Computed values

formula & space group & theory & energy of mixing from CdHgSSe and CdHgSTe in the P3m1 structure [meV/atom] \\
\hline
Cd₃Hg₃S₃TeSe₂ & P31m, trigonal & r2SCAN & -0.933 \\